Task: estimate the DD-RSH-CAM result for selenium substituting for oxygen in WO3 [P2_1/c] (on the 4e site with 2 W neighbours at a mean 1.97 Å) (remark: this charge state isn't settled).
Answer: nearest-neighbour Se–O distance, charge state +6 1.72 angstrom, off-center displacement of Se (charge state +6) 2.04 angstrom, nearest-neighbour Se–O distance, charge state +4 1.77 angstrom, off-center displacement of Se (charge state +4) 1.64 angstrom, nearest-neighbour Se–O distance, charge state +2 1.81 angstrom and off-center displacement of Se (charge state +2) 1.22 angstrom